orthorhombic Hf2SnBaO6 (No. 38) by AM05 => volume 14 Å³ per atom
GeSi3 (C2) by DFT (PBE) => volume 19 Å³ per atom